Calculated properties

ordered TiSnS2.5Te1.5 [No. 6] ((001)-plane biaxial strain: -2.4%) was studied in PBE+D3(BJ), where its a-axis lattice constant equals 6.334 angstrom, its b equals 3.535 angstrom, its lattice constant c equals 12.35 angstrom, its density equals 5.263 g/cm3, its mean nearest-neighbour distance equals 2.538 angstrom and its shortest bond length from Ti to its first coordination sphere equals 2.356 angstrom.